Calculated properties

formula	space group	system	theory	remark	result
clean TiN(100)	-	H2O adsorbed on a full inhibitor layer of ethanol (bound by EtOH → C2H5O* + ½ H2; 6.7 per nm²), 1.78 nm² cell, gas at 10 Pa	transition-state theory on r2SCAN+rVV10	this method missed its lab check on layers' densities and losses; the reference surface relaxed to a lower form	log10 θeq of the intact molecule at 250 °C, neglecting reactions -2.9
gas-phase oxidative addition Mo(CH2CHCH2)Cp(CO) + CH3OH → MoH(CH2CHCH2)(CH3O)Cp(CO)	-	-	ωB97X-D3(BJ)	-	Mo partial charge in the first reactant (Hirshfeld scheme) 0.43 e; length of the reacting O–H bond in the second reactant 0.96 Å; O-H Mayer BO (reacting bond, reactant 2) 0.98; charge on the oxygen centre in the second reactant by Hirshfeld partitioning -0.26 e
1T-HfSe2 monolayer, free-standing, with adjacent upper-face and lower-face Se vacancies at minimum separation and one Mo atom	-	-	r2SCAN+rVV10	not checked against measurements; may not be converged; the empty opening is metastable	Eb for penetration through the sheet, from the landing site 0.96 eV
Ti_5/Gr	-	lowest form found, unreacted with the surface	GGA-PBEsol	the same calculation in r2SCAN+rVV10 missed its lab check	per-atom dissociation energy of the supported cluster into isolated adatoms 1.77 eV; binding energy of one atom to the rest of the adsorbed cluster, relative to an isolated adatom (positive if bound) 2.30 eV; E_form per atom (vs. bulk metal) 1.95 eV; per-atom atomisation energy of the adsorbed cluster into gas-phase atoms, leaving the clean slab 3.87 eV; fragmentation energy into adsorbed clusters of 3 and 2 atoms 2.26 eV
wz-Al0.67Sc0.33N:Mg,Ti with 2.08% Mg and 2.08% Ti as percentages of all cation sites	-	stress-free, one quasi-random Al30Sc16TiMgN48 cell, uniform polarization reversal through the layered hexagonal structure	r2SCAN+rVV10	-	transition-state cell volume normalized per cation site 22.18 Å^3; axial ratio c/a of the saddle-point configuration 1.298; calculated E_gap (at the transition state) 1.98 eV
PF* dissociation to F* and P* on the Al/Rh-terminated RhAl(110) surface	-	-	harmonic transition-state theory on RPBE//rev-vdW-DF2	the path may rise further; only an estimate, as no saddle converged	log10 k_fwd (s⁻¹) at 200 °C 10.9; log10 k_fwd (s⁻¹) at 300 °C 11.2; log10 k_fwd (s⁻¹) at 400 °C 11.4; log10 of the reverse rate constant in s⁻¹ at 300 °C, per site at unit coverages 9.2
clean AlN(10-10)	-	N atom (bonded to 3 H, and to Al of the surface; donating an H bond to N) of intact adsorbed NH3, coverage 1.08 per nm²	PBEsol ΔSCF on r2SCAN+rVV10 geometries	its lab check passed, but had no case like this	nitrogen 1s ionisation energy referred to the adsorbate-free surface's vacuum level after calibration against a single measured line 405.66 eV; N 1s binding energy shift relative to the substrate peak 4.30 eV
Co(CO)3(NO) on clean Mo(110)	-	coverage 0.89 per nm², intact	r2SCAN+rVV10	-	surface deformation energy 0.94 eV; molecular deformation energy on adsorption 5.71 eV; interaction energy between the deformed adsorbate and the deformed surface -12.59 eV; dispersion component of the adsorption energy from the nonlocal correlation functional -0.78 eV
OH⁻ attack on SiH3–OSiH3 (molecular model of HSQ) in water with cleavage of the Si–O bond	-	3 further explicit waters, etchant at 1 mol/L, associative path	LC-ωPBE-D3(BJ)/SMD//B3LYP-D4	this method missed its lab check; rough, as its top isn't a saddle	activation free energy at 25 °C (largest rise from the reactants or any earlier minimum) 38.6 kJ mol⁻¹; decadic logarithm of the Eyring–Polanyi rate per bond in s⁻¹ at 25 °C with etchant at 1 mol dm⁻³ 6.0
amorphous SiO2 with 4.1 OH/nm²	-	reaction O-[C5H13O2Si]* + RuCp2 → O-Ru(C5H5)* + [C5H13O2Si]C5H5 (RuCp2 = bis(cyclopentadienyl)ruthenium) at a full inhibitor layer of trimethoxy(propyl)silane (bound by Si(nPr)(OMe)3 + H* → SiC5H13O2* + CH4O; 2.8 per nm²), 1.45 nm² cell, gas at 10 Pa	transition-state theory on rev-vdW-DF2//r2SCAN+rVV10	not checked against measurements; from a constrained structure, not a true saddle; one patch of a glass that a learned potential made; the slab has a lower form; with estimated vibrations	Arrhenius activation energy at 250 °C, relative to the adsorbed state 5.25 eV; log10 of the surface reaction rate constant relative to the adsorbed state, k in s⁻¹, T = 250 °C -39.0; log10 of the reaction probability per impingement at T = 250 °C -51.7
P ingress at the Si-terminated (111) face of CoSi2	-	2.0 P atoms/nm², from its most stable site on the surface to that up to 2.58 Å deep	rev-vdW-DF2	not checked against measurements; the thin clean slab is slightly more stable with its upper planes slid; the saddle leads to a state with a displaced host atom	kinetic prefactor (300 °C) 2.4e+12 s⁻¹
isolated neutral Ge–Os diatomic system	-	lowest electronic state found, head-on collision, by centre-of-mass energy	scalar-relativistic MP2	not checked against measurements; lacks spin-orbit coupling, which matters here; less sure, as one determinant describes the pair poorly	closest-approach distance at 30 eV 1.373 Å
gas-phase NH3 activation by W(CO)5 through oxidative addition to yield WH(NH2)(CO)5	-	-	ωB97M-V//ωB97X-D3(BJ)	-	quantum tunnelling correction factor at 100 °C from the Eckart model for the highest transition state 2.1; quantum tunnelling correction factor at 200 °C from the Eckart model for the highest transition state 1.6; quantum tunnelling correction factor at 300 °C from the Eckart model for the highest transition state 1.4; quantum tunnelling correction factor at 400 °C from the Eckart model for the highest transition state 1.2
slab of Ge(111) whose top-layer atoms are each capped with one H	-	etch step (*Ge)GeHCl2 + HF(g) → *GeH + GeHCl2F(g) (HF breaking the last Ge-Ge back bond), 1.25 nm² cell	rev-vdW-DF2//r2SCAN+rVV10	r2SCAN+rVV10 missed its lab check on barriers	energy barrier from the adsorbed reactants to the transition state 1.95 eV; saddle-point energy relative to the separated-reactant asymptote 1.69 eV; backward activation energy Ea,b (adsorbed products as reference) 1.60 eV
surface reaction Al(CH3)3Br(ads) + TaBr4(ads) → Al(CH3)2Br(ads) + Ta(CH3)Br4(ads) on Al-terminated Al3Ta(110)	-	-	RPBE//rev-vdW-DF2	only an estimate, as no saddle converged; further bonds break past the saddle	activation barrier from reactants adsorbed at infinite separation 1.99 eV
breaking of the Si-Si bond by HF in aqueous solution (SiGe modeled as the cluster SiH2(OH)-Si(GeH3)3)	-	3 further explicit waters, etchant at 1 mol/L, associative path	ωB97M-V/SMD//B3LYP-D4	this method missed its lab check	electronic energy of the product complex relative to the isolated reactants -141.9 kJ mol⁻¹
amorphous Ga2O3	-	O atom (bonded to 4 Ga; 3.62 Å from the defect) at interstitial H (charge -1; as H on metal; nearest metals Ga at 1.6 Å, Ga at 2.8 Å, Ga at 2.9 Å, Ga at 3.0 Å and Ga at 3.2 Å)	HSE06 on r2SCAN geometries	such values missed their lab check; a learned potential made the glass; usually not the lowest form at this charge	¹⁷O QCC (C_Q) -2.55 MHz
amorphous oxide with a metal composition of In:Ga:Zn = 2:1:1	-	O atom (bonded to 2 In, 1 Ga and 1 Zn; 3.82 Å from the defect) at interstitial H (charge +1; as a hydroxyl; nearest metals Zn at 2.5 Å, In at 2.6 Å, In at 2.7 Å, In at 2.9 Å and In at 3.2 Å)	LAK on r2SCAN geometries	such values missed their lab check; a learned potential made the glass	¹⁷O QCC (C_Q) 3.07 MHz
wz-GaN:Mg,Ti with 4.17% Mg and 4.17% Ti as percentages of all cation sites	-	stress-free, one quasi-random Ga44Mg2Ti2N48 cell	r2SCAN+rVV10	-	mass density 5.895 g/cc; effective polar phonon frequency perpendicular to c 552 cm⁻¹; effective polar-mode frequency along the c-axis 526 cm⁻¹
IrAl	Pm-3m	free-standing 1.47 nm diameter [100] nanowire, 38 atoms per repeat, as Al19Ir19, 300 K, current along the wire	PBEsol on rescaled r2SCAN geometries	not checked against measurements	conductance in the ballistic limit 15.4 G₀; specific ballistic conductance Gb/A 0.702 ×10¹⁵ S/m²; area-normalized ballistic conductance relative to bulk 2.05; conductivity relative to bulk at the same constant relaxation time 1.68
Si	-	Pd_{Si}, in its lowest form at each charge	HSE	-	ΔE^f (q = +2, EF = Ev, hydrostatic, ΔV/V0 = -1.5%) -2 meV; ΔE^f (q = +2, EF = Ev, hydrostatic, ΔV/V0 = +1.5%) 1 meV
amorphous In2O3 (a-In2O3)	-	O atom (bonded to 4 In; 3.25 Å from the defect) at an O vacancy (charge 0; the missing O was bonded to 3 In; nearest metals In at 1.5 Å, In at 1.8 Å, In at 3.0 Å, In at 3.6 Å and In at 3.7 Å)	HSE06 on r2SCAN geometries	such values missed their lab check; a learned potential made the glass; the sign means little, as η is near 1	¹⁷O QCC (C_Q) -2.54 MHz
low-density a-InGaZnO4 (ρ = 4.75 g/cm³)	-	O atom (bonded to 1 In and 2 Ga; 2.91 Å from the defect) at an O vacancy holding one H (charge +1; as H on metal; the missing O was bonded to 3 In; nearest metals In at 2.0 Å, In at 2.2 Å, In at 2.3 Å, Ga at 3.2 Å and Zn at 3.6 Å)	r²SCAN	not checked against measurements; a learned potential made the glass; without the cell's charged background, about 0.2 eV higher per unit of positive charge; with the core hole its sign may differ	initial-state ΔBE(O 1s) vs. the O mean in the defect-free film 0.62 eV; initial-state oxygen 1s core-electron binding energy minus that of the same atom without the defect 0.16 eV
aqueous cleavage of the Si-F bond of Si(OSiH3)2(OH)-F (a cluster model of fluorinated SiO2) by OH⁻	-	3 further explicit waters, etchant at 1 mol/L, associative path	DLPNO-CCSD(T)/CBS//B3LYP-D4 plus ωB97M-V/SMD solvation	this method missed its lab check; the change with temperature is unreliable	decadic logarithm of the Eyring–Polanyi rate per bond in s⁻¹ at 80 °C with etchant at 1 mol dm⁻³ 2.1